DFT results

formula	space group	system	theory	remark	result
Mn2AsPS6	-	sheet, +3% biaxial strain in its plane	SCAN	-	maximum site-projected spin moment 4.080 μ_B
Co3Pd5Ni2	P3m1	+3% uniaxial strain along [11-20], other dimensions held	SevenNet-l3i5 (machine-learned potential)	-	elastic strain energy 8.844 meV/atom; uniaxial stress σ (positive in tension) 6.651 GPa
YScAl₂N₄	P2/m, no. 10	-0.5% biaxial strain in the (001) plane	optB88-vdW	-	atomic volume 10.7 A^3/atom
HfZrVN₃	Imm2, no. 44	+1% biaxial strain in the (001) plane	SevenNet-l3i5 (machine-learned potential)	-	atomic volume 11.2 A^3/atom
FeCo2NiB2	Cm	-	RPBE	-	total magnetic moment per atom 0.65 μ_B/atom
HfTi₂W₃N₆	P3m1, no. 156	+1% biaxial strain in the (0001) plane	r²SCAN	-	atomic volume 10.4 A^3/atom
Fe₆CoPt	P4/mmm, no. 123	-3.6% uniaxial strain along [110]	SevenNet-l3i5 (machine-learned potential)	-	elastic strain energy 4.644 meV/atom; uniaxial stress σ (positive in tension) -3.580 GPa
InGaAlN3	Imm2	-	PET-OMat-S (machine-learned potential)	-	bulk elastic modulus 156 GPa
1T-titanium(IV) selenide	P3̄m1, no. 164	-	optB88-vdW	-	electronic density of states near the Fermi level (within about 0.2 eV) 0.309 states/eV per atom; average band velocity magnitude at E_F 3.284 10⁵ m/s
SrRh₂P₂	I4/mmm, no. 139	-	revPBE	-	electronic density of states near the Fermi level (within about 0.2 eV) 0.713 states/eV per atom
Ba2TaIrO6	P4/mmm	-	TPSS	-	electronic density of states near the Fermi level (within about 0.2 eV) 0.165 states/eV per atom
Ru₂CoSn	Fm3̄m, no. 225	-	PBEsol	-	atomic volume 14.3 A^3/atom
β-zirconium monosilicide	Cmcm, no. 63	-0.75% biaxial strain in the (010) plane	LDA	-	electronic density of states near the Fermi level (within about 0.2 eV) 0.260 states/eV per atom; elastic strain energy 2.114 meV/atom; average in-plane normal stress (+ tensile, − compressive) -2.795 GPa
Cd₂Zn₂S₃Se	P3m1, no. 156	-	Stillinger-Weber (force field)	-	atomic volume 22.9 A^3/atom
SrPb	Cmcm, no. 63	+1% uniaxial strain along [100]	PBEsol	-	electronic density of states near the Fermi level (within about 0.2 eV) 0.439 states/eV per atom; average band velocity magnitude at E_F 4.415 10⁵ m/s; elastic strain energy 0.459 meV/atom; uniaxial stress σ (positive in tension) 0.488 GPa
Be₂Si	Fm3̄m, no. 225	+1% biaxial strain in the (001) plane, other dimensions held	PBEsol	-	electronic density of states near the Fermi level (within about 0.2 eV) 0.139 states/eV per atom; elastic strain energy 1.229 meV/atom; average in-plane normal stress (+ tensile, − compressive) 2.120 GPa
ordered Mg₀.₅Cd₀.₅Se	P3m1, no. 156	-	LDA	-	density ρ 4.637 g/cm³; mean nearest-neighbor separation 2.566 Å; length of lattice vector a 4.221 Å; c-axis length 6.839 Å; average Cd-site bond length (4 nearest neighbors) 2.604 Å
diarsenic tritelluride	-	two-dimensional (2D) nanosheet, +0.75% uniaxial strain along a shortest lattice vector	PBEsol	-	calculated E_g (direct) 0.820 eV
ordered TiS₁.₇₅Se₀.₂₅	R3m, no. 160	on the lattice of Ge4S7Se	B3LYP	doubtful: the step to a band edge, which was taken from another method's bands, may not hold here	calculated E_g (direct) 0.875 eV
B₆N₅As	Cm, no. 8	-	LDA	-	formation enthalpy -1.00 eV/atom
Mg₅In	P6̄2m, no. 189	+1.5% uniaxial strain along [0001], other dimensions held	LDA	doubtful	electronic density of states near the Fermi level (within about 0.2 eV) 0.430 states/eV per atom
CrMo₇N₈	P3m1, no. 156	-	PET-OMat-S (machine-learned potential)	without LO-TO splitting	ω_max(Γ) 627 cm^-1
Sc₂GaAlO₆	R3, no. 146	-3% biaxial strain in the (0001) plane	PBEsol	-	strain perpendicular to the (0001) plane 2.576 %
Fe₂CoNi₅	Pmmm, no. 47	-	PBEsol	-	length of lattice vector a 3.470 Å; length of lattice vector b 3.524 Å; c-axis length 6.932 Å; density ρ 9.092 g/cm³; mean nearest-neighbor separation 2.449 Å; smallest first-neighbour distance of iron 2.441 Å